Task: estimate the PBEsol result for TiGeO4 (I41/a).
Answer: static ε_r 31.1

Task: estimate the r2SCAN result for PdNi8 (No. 139).
Answer: average DOS within approximately ±0.2 eV of the Fermi level 1.238 states/eV per atom, spin polarization around the Fermi energy -77.32 % and max. atomic spin moment m_s 0.839 μB

Task: estimate the PBEsol result for MgZn3F8 (Immm).
Answer: electron effective mass m* 0.46 m_0

Q: What does r2SCAN+SOC give for PbHgS2 (P3m1)?
A: The calculated minimum direct band gap is 0.687 eV.

Task: estimate the MACE-MPA-0 (machine-learned potential) result for ordered BSi0.5Ge1.5P (No. 5).
Answer: G_Hill 48.48 GPa, polycrystalline Young's modulus (Hill) 127.4 GPa, ω_max(Γ) of the simulation cell 493.1 cm-1, mixing energy relative to BSi2P and BGe2P in the I-42d structure -4.608 meV/atom, VRH Poisson's ratio 0.314 and Vickers hardness predicted by an empirical model 7.321 GPa

Task: estimate the HSE06 result for Mg2Bi3As (C2).
Answer: average distance from the Bi site to its 4 nearest neighbors 2.941 Å

Q: What does GW (G₀W₀@PBE) give for ordered AgInSe0.5S1.5 (No. 5)?
A: The calculated minimum direct band gap is 1.008 eV.

Q: What does PBEsol give for HfRu2P2 (No. 139)?
A: The lowest zone-center optical phonon frequency (negative if imaginary) is 79.24 cm-1.

Q: What does r2SCAN+D3(BJ)-ATM give for Na3SbS2Se2 (No. 42)?
A: The mean high-frequency relative permittivity is 4.849 and the isotropically averaged refractive index n(λ → ∞) is 2.202.

Q: What does PBEsol+DMFT give for PtRhAl2 (No. 225)?
A: The maximum long-time d-shell magnetic moment in the paramagnetic phase is 0.119 μB, the maximum equal-time d-shell moment is 1.107 μB and the quasi-particle mass in units of the bare band mass is 1.092.

Q: What does PET-OMat-S (machine-learned potential) give for ordered Ta1.5Nb0.5W3Ti (No. 71)?
A: The ΔE_f is -0.03 eV atom⁻¹.

Q: What does HSE06+D3(BJ) give for NiTe (R-3m) (+1% uniaxial strain along [1-100]) (remark: without LO-TO splitting)?
A: The maximum zone-center phonon frequency (no LO-TO splitting) is 256 cm-1.

Q: What does OFR2 give for TiAg2 (No. 129) (remark: doubtful)?
A: The average DOS within approximately ±0.2 eV of the Fermi level is 0.472 states/eV per atom.

Q: What does LDA give for ordered MgAl1.5Ga0.5O4 (No. 8)?
A: The volume is 8.6 A^3/atom.

Q: What does PET-MAD-S 1.6 (machine-learned potential) give for Cu3In (No. 139)?
A: The volume is 13.8 A^3/atom.

Task: estimate the PBEsol result for AlBN2 (No. 31) (at 16 GPa).
Answer: lowest zone-center optical phonon frequency (negative if imaginary) 280.3 cm-1, mean κ_lat (T = 300 K) 125.2 W/mK and lattice thermal conductivity (κ_xx + κ_yy + κ_zz)/3 at 300 K with one isotope per element 128.3 W/mK